Computed values

[r2SCAN-D4//PBE0-D3(BJ)] gas-phase reaction InH2Et → InH3 + C2H4 (remark: not checked against measurements): enthalpy of reaction at 298 K = 103.7 kJ/mol